{"formula": "Mg2Al2Te2S3", "sg": "P-3m1, no. 164", "case": "at a temperature of 300 K", "xc": "r2SCAN+rVV10", "lattice thermal conductivity along the a axis within a single 100 nm grain [W m-1 K-1]": 3.9, "intragrain lattice thermal conductivity along b for a grain size of 100 nm [W m-1 K-1]": 3.9, "lattice contribution to the thermal conductivity along c within one grain of size 100 nm [W m-1 K-1]": 0.52}
{"formula": "Ba3BiN", "sg": "P6_3/mmc, no. 194", "case": "at a temperature of 300 K", "xc": "r2SCAN+rVV10", "lattice thermal conductivity along the a axis within a single 100 nm grain [W m-1 K-1]": 0.71, "intragrain lattice thermal conductivity along b for a grain size of 100 nm [W m-1 K-1]": 0.71, "lattice contribution to the thermal conductivity along c within one grain of size 100 nm [W m-1 K-1]": 2.5}
{"formula": "InGeO3", "sg": "P-31m, no. 162", "case": "at a temperature of 600 K", "xc": "r²SCAN", "lattice thermal conductivity along the a axis within a single 100 nm grain [W m-1 K-1]": 5.6, "intragrain lattice thermal conductivity along b for a grain size of 100 nm [W m-1 K-1]": 5.6, "lattice contribution to the thermal conductivity along c within one grain of size 100 nm [W m-1 K-1]": 3.1}
{"formula": "Ba4In2Te2S5", "sg": "P4/mbm", "case": "at 600 K", "xc": "r2SCAN+rVV10", "lattice thermal conductivity along the a axis within a single 100 nm grain [W m-1 K-1]": 0.62, "intragrain lattice thermal conductivity along b for a grain size of 100 nm [W m-1 K-1]": 0.62, "lattice contribution to the thermal conductivity along c within one grain of size 100 nm [W m-1 K-1]": 0.69}